{"compound": "AlN (aluminum nitride)", "system": "Al-on-N antisite, charge +4", "method": "r2SCAN", "remark": "metastable, as the same atoms form a lower defect", "Al Bader charge averaged over 3 atoms located 3.1 Å from the center of the defect [e]": 2.40, "Bader charge of one N atom 3.5 Å from the defect center [e]": -2.39, "N Bader charge averaged over 2 atoms located 3.7 Å from the center of the defect [e]": -2.39, "Bader charge of one N atom 3.9 Å from the defect center [e]": -2.39, "Bader charge of one N atom 4.4 Å from the defect center [e]": -2.45}
{"compound": "0.5 ML O(3-fold hollow)/W(110)-(2×1)", "system": "Al atom (in C2H6Al; bonded to 2 C, and to 2 O of the surface) of the adsorbed product of the step AlMe3 → AlMe2* + Me*, coverage 0.88 per nm²", "method": "r2SCAN on r2SCAN+rVV10 geometries", "remark": "the product may have lower forms", "Al Bader charge (ground state) [e]": 2.34, "final-state partial charge on Al from Bader analysis, including the charge of the core hole [e]": 2.52, "number of electrons gained by the adsorbate on core-hole formation from Bader analysis, which overestimates the charge transfer": 0.37}
{"compound": "GaN (gallium nitride)", "system": "pair made of Be in an interstitial position and Ga-site Al, charge +2, atom: Al with 4 N at 1.83 to 1.95 Å and 1 Be at 2.24 Å, part of the defect", "method": "r2SCAN", "net Bader charge on Al in the ground state [e]": 2.40}
{"compound": "bare Al(111)", "system": "surface Al atom (bonded to 9 Al, and to Al of the adsorbate; level with the adsorbate-free surface's top heavy atom; one of 2 alike) beside the adsorbed product of the step AlHMe2 → AlMe2* + H*, coverage 0.91 per nm²", "method": "r2SCAN on r2SCAN+rVV10 geometries", "remark": "the product may have lower forms", "Al Bader charge (ground state) [e]": -0.10, "final-state partial charge on Al from Bader analysis, including the charge of the core hole [e]": -1.59, "initial-state ΔBE(Al 2p3/2) range across like atoms (max − min) [eV]": 0.25}
{"compound": "rhombohedral LaAlO3", "space_group": "R-3c", "system": "vacancy of O next to a vacancy of O, charge +2, atom: Al with 4 O at 1.83 to 1.91 Å, 1.9 Å from the defect", "method": "r2SCAN", "remark": "the vacancy's electrons may be shared out unevenly", "net Bader charge on Al in the ground state [e]": 1.48, "Bader charge difference Δq of Al (defective minus pristine crystal) [e]": -1.04}
{"compound": "bare Cu(111) surface", "system": "Al atom (in AlCl2; bonded to 2 Cl, and to 3 Cu of the surface) of the adsorbed product of the step AlCl3 → AlCl2* + Cl*, coverage 1.14 per nm²", "method": "r2SCAN on r2SCAN+rVV10 geometries", "remark": "the product may have lower forms", "Al Bader charge (ground state) [e]": 1.99, "final-state partial charge on Al from Bader analysis, including the charge of the core hole [e]": 1.29, "number of electrons gained by the adsorbate on core-hole formation from Bader analysis, which overestimates the charge transfer": 1.50}
{"compound": "bare Mo(110) surface", "system": "Al atom (bonded to C and 2 Cl, and to 2 Mo of the surface) of intact adsorbed AlMeCl2, coverage 0.89 per nm²", "method": "r2SCAN on r2SCAN+rVV10 geometries", "remark": "at best metastable, as a reacted form is lower", "Al Bader charge (ground state) [e]": 1.88, "final-state partial charge on Al from Bader analysis, including the charge of the core hole [e]": 1.23, "number of electrons gained by the adsorbate on core-hole formation from Bader analysis, which overestimates the charge transfer": 1.34}
{"compound": "bare a-Al₂O₃ surface", "system": "surface Al atom (bonded to 3 O, and to N of the adsorbate; 0.1 Å below the adsorbate-free surface's top heavy atom) beside intact adsorbed SiMe3(NMe2), coverage 0.90 per nm²", "method": "r2SCAN on r2SCAN+rVV10 geometries", "remark": "one small patch, and a learned potential made the glass; at best metastable, as a reacted form is lower", "Al Bader charge (ground state) [e]": 2.46, "final-state partial charge on Al from Bader analysis, including the charge of the core hole [e]": 2.90}
{"compound": "(100)-oriented Si₀.₅Ge₀.₅ in the 2×1 dimer reconstruction with one chemisorbed H at every dimer atom", "system": "Al atom (in C6H18AlN3; bonded to 3 N, and to Ge of the surface) of reacted Al(NMe2)3 (inserted into a surface Ge-Si bond), coverage 0.82 per nm²", "method": "r2SCAN on r2SCAN+rVV10 geometries", "remark": "one random arrangement of the alloy; other products may be lower", "Al Bader charge (ground state) [e]": 2.31, "final-state partial charge on Al from Bader analysis, including the charge of the core hole [e]": 2.07, "number of electrons gained by the adsorbate on core-hole formation from Bader analysis, which overestimates the charge transfer": 0.81}
{"compound": "W(110)/amorphous Al₂O₃/W(110) with an excess of 6.2 O atoms nm⁻²", "system": "Al atom (bonded to 3 O at 1.73 to 1.78 Å and 1 N at 1.84 Å; bonded to the added N; 3.0 Å into the amorphous Al2O3 from the electrode's outer plane) at N on O's site (1.2 Å outside the electrode's outer plane) in a stack", "method": "r2SCAN", "remark": "one small model of the interface; the stack has a lower, rebuilt form", "Al Bader charge (ground state) [e]": 2.56, "change in the atom's electron count on creating its core hole, for bands within about 1 eV of the Fermi level": 0.02}
{"compound": "bare (1̄11) surface of monoclinic HfO₂", "system": "Al atom (bonded to 3 Cl, and to O of the surface) of intact adsorbed AlCl3, coverage 0.76 per nm²", "method": "r2SCAN on r2SCAN+rVV10 geometries", "Al Bader charge (ground state) [e]": 2.41, "final-state partial charge on Al from Bader analysis, including the charge of the core hole [e]": 2.65, "number of electrons gained by the adsorbate on core-hole formation from Bader analysis, which overestimates the charge transfer": 0.23}
{"compound": "zinc-blende AlAs", "space_group": "F-43m", "system": "Sc on Al's site, charge 0, atom: Al with 4 As at 2.45 to 2.46 Å, 4.1 Å from the defect", "method": "r2SCAN", "net Bader charge on Al in the ground state [e]": 1.99, "Bader charge difference Δq of Al (defective minus pristine crystal) [e]": 0.00}
{"compound": "(0001) surface of β-Si₃N₄ with OH and NH coverages of 6.0 and 6.0 nm⁻²", "system": "Al atom (bonded to 3 Cl, and to O of the surface) of intact adsorbed AlCl3, coverage 0.67 per nm²", "method": "r2SCAN on r2SCAN+rVV10 geometries", "remark": "the surface is metastable, as it has a lower form; a bond of the surface opens", "Al Bader charge (ground state) [e]": 2.42, "final-state partial charge on Al from Bader analysis, including the charge of the core hole [e]": 2.67, "number of electrons gained by the adsorbate on core-hole formation from Bader analysis, which overestimates the charge transfer": 0.17}
{"compound": "pristine RuAl (110) facet", "system": "surface Al atom (bonded to 6 Ru and 3 Al, and to 2 C of the adsorbate; 0.2 Å below the adsorbate-free surface's top heavy atom) beside intact adsorbed RuCp2, coverage 1.00 per nm²", "method": "r2SCAN on r2SCAN+rVV10 geometries", "remark": "partly dissociated, with a bond stretched by over 18%; at best metastable, as a reacted form is lower", "Al Bader charge (ground state) [e]": 2.06, "final-state partial charge on Al from Bader analysis, including the charge of the core hole [e]": 0.82}
{"compound": "bare Co(0001) surface", "system": "Al atom (in C2H6Al; bonded to 2 C, and to 3 Co of the surface) of the adsorbed product of the step AlHMe2 → AlMe2* + H*, coverage 1.19 per nm²", "method": "r2SCAN on r2SCAN+rVV10 geometries", "remark": "the product may have lower forms", "Al Bader charge (ground state) [e]": 2.06, "final-state partial charge on Al from Bader analysis, including the charge of the core hole [e]": 1.26, "number of electrons gained by the adsorbate on core-hole formation from Bader analysis, which overestimates the charge transfer": 1.52}
{"compound": "h-boron nitride", "system": "pair made of N-site O and B-site Al, at the measured lattice, charge -1, atom: Al with 2 N at 1.82 Å, 1 O at 1.91 Å and 1 B at 2.16 Å, part of the defect", "method": "r2SCAN", "net Bader charge on Al in the ground state [e]": 2.21}